Simulation summary

* cubic In2O3, Mg_{In} center, In(C2) site, q = +1, without phonon-carrier scattering: r2SCAN + T-matrix and Boltzmann transport (remark: this method missed its lab check on dopants that give free carriers; the defect's scattering is probably a little low) κ_lat(300 K) at a defect concentration of 1×10¹⁷ cm⁻³ 13.4 W/(m K), κL at 300 K with 1 × 10¹⁸ defects/cm³ 13.4 W/(m K), kL (300 K, defect conc. 1e19 cm⁻³) 13.2 W/(m K), κL at 300 K with 1 × 10²⁰ defects/cm³ 11.5 W/(m K), lattice part of the thermal conductivity at 300 K with 1 × 10²¹ defects per cm³ 6.95 W/(m K)
* hexagonal La2O3 in P-3m1, Ru on La's site, with chemical potentials relative to the elements of 0 eV for Ru and 0 eV for La: r2SCAN with HSE06 band edges (remark: not checked against measurements) E_form at the VBM (q = -2) 14.81 eV, E_form at the VBM (q = -3) 18.92 eV, energy of defect formation with the Fermi level at the gap centre 7.93 eV
* aqueous cleavage of the Si-O bond of SiF2-O in the ring SiF2O(SiH2O)3 (a cluster model of SiO2) by acid hydrolysis with H3O⁺, 3 additional explicit water molecules, 1 M etchant, associative mechanism: ωB97M-V/SMD//B3LYP-D4 (remark: this method missed its lab check; in ωB97M-V/SMD it lies below a neighboring minimum, so is no barrier from that side; probably too high, as the hydronium must stay beside the bond) fourth transition-state free energy with respect to infinitely separated reactants (silicon–oxygen bond cleavage, 25 °C) 75.7 kJ mol⁻¹
* Ru–F bond scission on electron attachment to gas-phase RuF giving Ru⁻ and neutral F: ωB97M-V//ωB97X-D3(BJ) (remark: not checked against measurements; unsure, as CCSD(T) disagrees; includes a large, rough spin-orbit shift; an atom's spin-orbit lowering may be too small) reaction threshold energy from thermochemistry at 0 K 3.61 eV
* amorphous SiO2 surface bearing 4.1 OH groups per nm², bis(ethylcyclopentadienyl)ruthenium adsorbed on a full inhibitor layer of methanesulfonic acid (bound by MeSO3H + OH* → CH3SO3* + H2O; 3.4 per nm²), less one molecule per cell,, 1.45 nm² supercell: transition-state theory on rev-vdW-DF2//r2SCAN+rVV10 (remark: not checked against measurements; one patch of a glass that a learned potential made; the slab has a lower form; with estimated vibrations) activation energy for molecular desorption from the Arrhenius equation at 250 °C 0.68 eV, log10(k_des/s⁻¹) for molecular desorption at 150 °C 10.2, log10(k_des/s⁻¹) for molecular desorption at 250 °C 11.7, log10(k_des/s⁻¹) for molecular desorption at 350 °C 12.8
* polar orthorhombic (Pca21) HfO2 with Al on 12.5% of the cation sites and compensating vacancies on 3.12% of the O sites, (111) film at 0% biaxial strain, one quasi-random Hf28Al4O62 cell: r²SCAN (remark: not checked against measurements; a more distorted form of the stress-free polar phase is lower) one third of the trace of the static dielectric tensor at fixed strain 24.0, static dielectric constant normal to the film at fixed strain 26.2, average high-frequency dielectric constant ε∞ 4.46, κ along the long axis a (static, fixed strain) 19.0, ε22^S (static) 24.0, εc at fixed strain (static, polar axis) 29.0
* CoSi2, B step (close-packed, with a triangular microfacet) on the (111) surface, fluorite structure, unreconstructed, terrace ending in a whole Si-Co-Si layer, one layer high, from the vicinal (221) surface with terraces 10.8 Å wide, second lowest-energy edge termination in PBEsol at midway chemical potentials, whose least coordinated atom is Si with 4 neighbours, with 1 more Si atom per period than the crystal and its terraces would have, for the Co atom with 6 neighbours within 2.76 Å: GGA-PBEsol displacement u⊥ from the bulk lattice site (normal to the vicinal plane, positive outwards) 0.02 Å, average bond length change relative to bulk -0.1 %, centre of gravity of the occupied d states referenced to the Fermi energy -1.93 eV
* the aqueous equilibrium [Ru(NO3)(H2O)5]²⁺ ⇌ [Ru(NO3)(OH)(H2O)4]⁺ + H⁺, ligand, in any protonation state: nitrate: r2SCAN-D4/SMD//B3LYP-D4 with no outer waters and a literature proton hydration energy (remark: the same calculation in ωB97M-V/SMD missed its lab check; the method's mean absolute error on like measurements is 4.0 log units; a structure keeps a stray imaginary mode) negative base-10 logarithm of the acid dissociation constant at 25 °C -3.8
* free-standing Hf0.5Zr0.5O2 slab (parent phase: tetragonal P42/nmc, orientation: (101), cation layers: 5), indexed with a = 3.6 Å, b = 3.6 Å, c = 5.2 Å, alternating Hf/Zr layers, coverage of 6 H2O per 45 Å² surface cell on each side: r2SCAN+rVV10 (remark: not checked against measurements; some molecules are loosely bound and turn easily; sensitive to the arrangement of H) avg. bond length of OH bound to 3 cations (higher-E_vac face) 2.35 Å, ⟨q_Bader⟩ for OH coordinated by 3 cations on the higher-E_vac surface -0.72 e, mean Bader charge of H2O bound to no cations (at the face with the higher vacuum level) 0.00 e, mean d(cation–H2O) for H2O bonded to 1 cation on the face with higher E_vac 2.49 Å, mean net charge per H2O from Bader analysis (bound to 1 cation, higher-vacuum-level face) -0.02 e
* reaction Ru(hfac)(CO)* → Ru(hfac)* + CO* on Ru(0001), hfac: hexafluoroacetylacetonate: rev-vdW-DF2 (remark: this method puts whole depositions too far uphill) energy change of the surface reaction, each species adsorbed on its own 0.07 eV
* gaseous BCl(NH2)2, name: diaminochloroborane: ωB97M-V//ωB97X-D3(BJ) (remark: not checked against measurements) adiabatic ionization energy (AIE) 9.63 eV
* Zr in #194: GGA-PBEsol cohesive energy Ec 6.79 eV per atom; vs experiment: Zr (hcp, P63/mmc): cohesive energy 146 kcal/mol, or 6.33 eV per atom (heat of sublimation)
* POF3(ads) → PF3(ads) + O(ads) on Ir(111) with a preadsorbed PF3 density of 2.9 nm⁻², surface cell area 1.03 nm²: harmonic transition-state theory on RPBE//rev-vdW-DF2 log10(k_rev/s⁻¹) at 300 °C, per site at unit coverages 5.1
* [Ag(C3H4N2)(OH)] in aqueous solution, linear, singlet, ligand bound by 1 ring N, protonated at ring N; ligand, in any protonation state: imidazole: ωB97M-V/SMD//B3LYP-D4 with no outer waters highest occupied orbital eigenvalue εH -9.249 eV, LUMO energy (may be a diffuse state) 0.822 eV, gas-to-solution transfer energy (continuum solvent model) -105.2 kJ mol⁻¹, dipole magnitude 14.81 D
* anion dissociation (FeOBr⁻ → FeO + Br⁻, gas phase): ωB97M-V//ωB97X-D3(BJ) (remark: not checked against measurements; the double hybrid and the other functionals disagree) energy change on dissociation at 0 K 2.87 eV
* amorphous InGaZnO4 cooled from the melt at 3 K/ps, 14 O atoms (those within 4 Å of the defect) at an O vacancy (charge 0; the missing O was bonded to 3 In; nearest metals In at 1.7 Å, In at 2.1 Å, In at 2.4 Å, Ga at 2.9 Å and Ga at 3.5 Å): r²SCAN (remark: not checked against measurements; a learned potential made the glass) mean initial-state O 1s core-level shift (CLS) in binding energy vs. the same atoms without the defect 0.12 eV